binary-encounter-Bethe (BEB) theory on G0W0 levels//ωB97X-D3(BJ) gives gaseous NiBr (name: nickel monobromide) (remark: not checked against measurements) a total EI cross section (10 eV) of 0.159 Å², a total EI cross section (12 eV) of 0.737 Å², a total EI cross section (15 eV) of 1.82 Å², a total EI cross section (20 eV) of 3.28 Å², a total EI cross section (30 eV) of 5.27 Å² and a total EI cross section (50 eV) of 7.08 Å².
binary-encounter-Bethe (BEB) theory on G0W0 levels//ωB97X-D3(BJ) predicts that gaseous TaCl4(NiPr2) (name: tetrachloro(diisopropylamido)tantalum) (remark: not checked against measurements) has a total EI cross section (10 eV) of 0.0609 Å², a total EI cross section (12 eV) of 0.960 Å², a total EI cross section (15 eV) of 5.13 Å², a total EI cross section (20 eV) of 14.0 Å², a total EI cross section (30 eV) of 26.3 Å² and a total EI cross section (50 eV) of 36.0 Å².
binary-encounter-Bethe (BEB) theory on G0W0 levels//ωB97X-D3(BJ) gives gaseous MoHF2 (name: difluorohydridomolybdenum) (remark: not checked against measurements) a total EI cross section (10 eV) of 0.0411 Å², a total EI cross section (12 eV) of 0.332 Å², a total EI cross section (15 eV) of 0.989 Å², a total EI cross section (20 eV) of 2.60 Å², a total EI cross section (30 eV) of 4.91 Å² and a total EI cross section (50 eV) of 6.94 Å².
binary-encounter-Bethe (BEB) theory on G0W0 levels//ωB97X-D3(BJ) predicts that gaseous ZnCpCl (name: chloro(cyclopentadienyl)zinc) (remark: not checked against measurements) has a total EI cross section (10 eV) of 0.210 Å², a total EI cross section (12 eV) of 0.959 Å², a total EI cross section (15 eV) of 2.85 Å², a total EI cross section (20 eV) of 6.43 Å², a total EI cross section (30 eV) of 11.7 Å² and a total EI cross section (50 eV) of 16.2 Å².